Calculated properties

Calculations on monoclinic CdCa$_{2}$C$_{3}$N$_{6}$ in C2/m with AM05 yield an energy of mixing ΔE$_{mix}$ (reference states: CdCN$_{2}$ and CaCN$_{2}$, both in space group R$\bar{3}$m) of 0.132 meV per atom.